At the r²SCAN+U level, Fe2O3 (space group Pna21) (at 300 K) shows a lattice thermal conductivity (κl) along [100] of 4.9 W/m·K, a κL along b of 3.7 W/m·K and a c-axis lattice thermal conductivity of 3.1 W/m·K. When Fe2O3 (haematite, R-3c) is measured, the thermal conductivity is 12.1 W/(m K) (single crystal, along c, 298 K). When Fe2O3 (hematite, R-3c) is measured, the thermal conductivity is 14.7 W/(m K) (in the basal plane, 298 K).
At the r2SCAN level, IrMgO6Rh2 (space group No. 146) (at 600 kelvin) shows a lattice thermal conductivity (κl) along [100] of 9.6 W/m·K, a κL along b of 9.6 W/m·K and a c-axis lattice thermal conductivity of 8.6 W/m·K.